First-principles data

r2SCAN+rVV10 gives dicarbonyl(methylcyclopentadienyl)(nitrosyl)molybdenum adsorbed on a full inhibitor layer of butanethiol (bound by BuSH → C4H9S* + ½ H2; 5.6 per nm²) on pristine (100) surface of TiN (surface cell area 1.78 nm²) (remark: not checked against measurements; the reference layer relaxed to a lower form) a molecular adsorption energy (negative if bound) of -0.43 eV.
r2SCAN+rVV10 predicts that H2O adsorbed on a full inhibitor layer of 1-octanethiol (bound by OctSH + OH* → C8H17S* + H2O; 4.2 per nm²) on non-crystalline HfO2 with 6.7 surface OH groups per square nanometer (surface cell area 1.19 nm²) (remark: this method missed its lab check on layers' densities and losses; one patch of a glass that a learned potential made) has a molecular adsorption energy (negative if bound) of -1.14 eV.
rev-vdW-DF2//r2SCAN+rVV10 predicts that MoO2Cl2 adsorbed on θ-TaN(0001) surface with NH at full coverage in place of the next N layer (surface cell area 0.89 nm²) (remark: not checked against measurements; crowded by its periodic images; its electronic state is in doubt; the adsorbed molecule is an ion) has a molecular adsorption energy (negative if bound) of -0.67 eV.
optB88-vdW//r2SCAN+rVV10 gives H2 adsorbed on amorphous TiO2 with 4.1 OH per nm², carrying the product of Ru(acac)2(CO)2 → Ru(acac)2(CO)* + CO (1.46 nm² cell) (remark: not checked against measurements; one patch of a glass that a learned potential made) a molecular adsorption energy (negative if bound) of -0.11 eV.